DFT results

[HISS+SOC] Y2SiSe [P4/mmm]: density of states within about 0.2 eV of the Fermi level = 0.135 states/eV per atom
[HSE06] Na2ThSnS4 [P2/m]: energy of formation = -1.44 eV per atom
[PET-OMat-S (machine-learned potential)] Cd3Zn2Se2Te3 [R3m], biaxially strained by +1.5% in the (0001) plane, cell otherwise fixed: lowest optical phonon at the zone centre (negative if imaginary) = 24.56 cm⁻¹
[HSE06+D3(BJ)] HfSnPtSe6 [R3]: theoretical band gap = 1.10 eV
[r2SCAN+D3(BJ)] stibnite-type bismuth sulfide, biaxially strained by +1.5% in the (100) plane, cell otherwise fixed: energy relative to the unstrained cell = 3.628 meV/atom, mean in-plane stress, positive in tension = 1.486 GPa
[B3PW91] Ba2GeSiN4 [I-4]: theoretical band gap = 3.92 eV
[r2SCAN] TiTaNbAl [F-43m] (remark: without LO-TO splitting): top optical phonon = 310 cm⁻¹
[PBEsol] FeMnO3 [R-3]: elastic constant C13 = 133.3 GPa, elastic constant C33 = 300.5 GPa, elastic constant C44 = 54.63 GPa, largest spin moment on one atom = 3.266 μB, Poisson's ratio (Hill average) = 0.324, longitudinal speed of sound in a polycrystal = 7.056 km/s